DFT results

## Sc3Bi2Se (Immm)
OFR2 results
N(E) within ~0.2 eV of EF: 0.416 states/eV per atom

## ScInAl2N4 (P-4m2)
r2SCAN meta-GGA results
remark: without LO-TO splitting
highest Γ-point phonon frequency: 757 cm^-1